First-principles data

| formula | space group | system | method | remark | substitution energy [eV] |
|---|---|---|---|---|---|
| W₂Mo₅ | #12 | chromium substitutional on molybdenum (CrMo) (site 3 of 3), 1 in every 20 substituted | DFT-PBE | - | 0.4 |
| Ge3Si | P-4m2 | Al substituting for Ge (next to 4 Ge), 1 in 24 | DFT-PBE | doubtful | 0.2 |